Computed values

| compound | space group | case | method | remark | energy relative to the P3m1 order [meV/atom] |
|---|---|---|---|---|---|
| trigonal Sn2SSe3 | P-3m1 | P-3m1 ordering, 12% unlike pairs | PET-MAD-S 1.6+D3(BJ) (machine-learned potential) | - | 0.740 |
| trigonal Mo2SSe3 | P-3m1 | P-3m1 ordering, 20% unlike pairs | rev-vdW-DF2 | doubtful: it includes the strain energy of another functional's geometry | 1.099 |
| trigonal W2SSe3 | P-3m1 | P-3m1 ordering, 5% unlike pairs | PBE+D3(BJ) | - | 1.235 |
| trigonal Sn3S2Se4 | P-3m1 | P-3m1 ordering, 17% unlike pairs | PBE+D3(BJ) | - | -2.129 |
| Ga5Al3N8 | Cm | Cm order with 58% unlike pairs | MS2 | doubtful: it includes the strain energy of another functional's geometry | -3.050 |
| MgZnO2 | Pmc21 | - | PBE0 | doubtful: it includes the strain energy of another functional's geometry | -2.232 |
| In4Se3S | P-3m1 | P-3m1 order with 0% unlike pairs | r²SCAN+D3(BJ) | doubtful: it includes the strain energy of another functional's geometry | -0.303 |
| WSSe | P-6m2 | P-6m2 order with 35% unlike pairs | LDA | doubtful: it includes the strain energy of another functional's geometry | 0.586 |
| hexagonal W2S3Se | P-6m2 | P-6m2 ordering, 15% unlike pairs | MACE-MPA-0+D3(BJ) (machine-learned potential) | - | 1.904 |
| trigonal HfZrN2 | P-3m1 | P-3m1 ordering, 25% unlike pairs | WC | doubtful: it includes the strain energy of another functional's geometry | 0.644 |
| hexagonal Mo2SSeTe2 | P-6m2 | P-6m2 ordering, 0% unlike pairs | LDA | - | 2.799 |
| orthorhombic GaInN2 | Pmn2_1 | Pm ordering, 50% unlike pairs | PET-MAD-S 1.6 (machine-learned potential) | - | -29.63 |
| trigonal Ta3WC2 | P-3m1 | P-3m1 ordering, 25% unlike pairs | TPSS | doubtful: it includes the strain energy of another functional's geometry | -0.198 |
| trigonal TiTaNbC3 | P-3m1 | P-3m1 ordering, 0% unlike pairs | PBEsol | doubtful: it includes the strain energy of another functional's geometry | 1.298 |
| trigonal HfTaNbC3 | P-3m1 | P-3m1 ordering, 33% unlike pairs | vdW-DF-C09 | doubtful: it includes the strain energy of another functional's geometry | 2.136 |
| TaNbC2 | R-3m | - | PET-MAD-S 1.6 (machine-learned potential) | - | -3.482 |
| MoSSe | P-6m2 | - | PET-OMAD-S+D3(BJ) (machine-learned potential) | - | 3.381 |
| Hf5S2Se8 | P-3m1 | P-3m1 order with 10% unlike pairs | PBE+D3(BJ) | - | -0.173 |
| orthorhombic AlGaAs2 | Pmn2_1 | - | PBEsol | - | 0.206 |
| hexagonal TaVN2 | P-6m2 | P-6m2 ordering, 100% unlike pairs | PET-MAD-S 1.6 (machine-learned potential) | - | 3.972 |
| trigonal Al4SeS3 | P-3m1 | P-3m1 ordering, 0% unlike pairs | MACE-MPA-0 (machine-learned potential) | doubtful: it includes the strain energy of another functional's geometry | -2.545 |